Simulation summary

With SCAN, we obtain for rhombohedral ordered Sc0.2Ga0.4Al0.4N (R3m, no. 160) (at p = 10 GPa) an electron effective mass of 1.52 electron masses.

Calculations on orthorhombic ordered Ta1.5Nb0.5O5 (Amm2, no. 38) with PBE yield an electron effective mass of 0.88 electron masses.

Calculations on a free-standing 2D crystal of ZnTeMoO6 with r2SCAN yield an electron effective mass of 1.01 electron masses.

With LDA, we obtain for tetragonal Ca2CdSnF8 (P4mm, no. 99) an electron effective mass of 0.78 electron masses.

Calculations on WMo3S8 (Imm2) (+0.75% uniaxial strain along [100]) with PBE+D3(BJ) (remark: doubtful) yield an electron effective mass of 0.59 electron masses.

With PBE, we obtain for rhombohedral AgHF2 (R-3m, no. 166) an electron effective mass of 0.58 electron masses.

Calculations on rhombohedral Cs4MnNi3F12 (R-3m, no. 166) with PBE (remark: doubtful) yield an electron effective mass of 8.90 electron masses.

Calculations on monoclinic ordered LiTa0.5Nb0.5O3 (C2, no. 5) (uniaxially strained by +3% along [001]) with PBEsol (remark: doubtful) yield an electron effective mass of 3.27 electron masses.

Calculations on NaCl-type RbBr ((001) in-plane biaxial strain of +2%, no out-of-plane cell relaxation) with PBEsol yield an electron effective mass of 0.37 electron masses.

Calculations on monoclinic ordered In0.5Ga1.5O3 (Cm, no. 8) (at p = 4.5 GPa) with PBEsol yield an electron effective mass of 0.21 electron masses.

With LDA, we obtain for orthorhombic ordered Ba0.5Sr0.5ZrO3 (Pmm2, no. 25) (uniaxially strained by +2.4% along [001], zero transverse strain) an electron effective mass of 0.59 electron masses.

With WC, we obtain for AlN (P63/mmc) an electron effective mass of 0.29 electron masses.

With LDA (VWN), we obtain for MoSeTe (P63mc) an electron effective mass of 0.53 electron masses.

Calculations on orthorhombic Sc2In3AlN6 (Fmmm, no. 69) ([010], [001] shear strain component = +1.5%) with PBE yield an electron effective mass of 0.12 electron masses.

With PBEsol, we obtain for tetragonal SrAgSCl (P4/nmm, no. 129) an electron effective mass of 0.27 electron masses.

With PBEsol, we obtain for rhombohedral CdInAlO4 (R3m, no. 160) (uniaxially strained by +2% along [11-20], zero transverse strain) (remark: doubtful: the differences between the cells may be largely numerical noise or rounding) an electron effective mass of 0.21 electron masses.

Calculations on trigonal AlBN2 (P-3m1, no. 164) with PBE+D3(BJ) yield an electron effective mass of 0.85 electron masses.

Calculations on ScGaAlN3 (I4mm) (-3% biaxial strain in the (001) plane) with LDA (remark: doubtful) yield an electron effective mass of 0.17 electron masses.

Calculations on 3C-SiC (F-43m, no. 216) ((111) in-plane biaxial strain of +3%, no out-of-plane cell relaxation) with PBE+D3 yield an electron effective mass of 0.30 electron masses. In experiments on unstrained SiC (zincblende, F-43m), the electron mass is 0.31 m_e.

Calculations on tetragonal ordered Hf0.5Ti0.5O2 (I-4m2, no. 119) with LDA (remark: doubtful) yield an electron effective mass of 0.72 electron masses.

With PBEsol, we obtain for rhombohedral CdPO3 (R3, no. 146) (uniaxially strained by +2.4% along [0001], zero transverse strain) (remark: doubtful) an electron effective mass of 1.64 electron masses.

With PBEsol, we obtain for LiCaCrF6 (P-31c) (remark: doubtful) an electron effective mass of 5.65 electron masses.

Calculations on monoclinic K6Si2O7 (P2_1/c, no. 14) (uniaxially strained by +2.4% along [010]) with PBEsol yield an electron effective mass of 0.47 electron masses.

Calculations on trigonal GaAl2PAs2 (P3m1, no. 156) (uniaxially strained by +0.75% along [0001]) with PBEsol+D3 yield an electron effective mass of 0.33 electron masses.

Calculations on monoclinic ordered SnGe0.5Si1.5N4 (Pm, no. 6) (uniaxially strained by +1.2% along [001]) with PBE yield an electron effective mass of 0.32 electron masses.

With LDA, we obtain for In4Se3S (P3m1) (remark: doubtful: the gap is so narrow that the bands may be inverted) an electron effective mass of 0.06 electron masses.

Calculations on orthorhombic ordered Mg0.4Zn0.6O (Imm2, no. 44) ((001)-plane biaxial strain: +0.5%) with r2SCAN yield an electron effective mass of 0.28 electron masses.

Calculations on rhombohedral ordered K0.5Li0.5O4I (R-3m, no. 166) (at p = 5 GPa) with GLLB-SC yield an electron effective mass of 0.55 electron masses.

Calculations on Fe2Si3 (P-4c2) with PBEsol (remark: doubtful: the gap is so narrow that the bands may be inverted) yield an electron effective mass of 2.04 electron masses.

With LAK, we obtain for orthorhombic KScHf2O6 (Amm2, no. 38) (remark: doubtful) an electron effective mass of 2.67 electron masses.

Calculations on monoclinic ordered MgS0.75Te0.25 (Pm, no. 6) (uniaxially strained by +2.25% along [010]) with PBEsol yield an electron effective mass of 0.23 electron masses.

With r2SCAN, we obtain for BaHfTi2O7 (Imma) (remark: doubtful) an electron effective mass of 0.96 electron masses.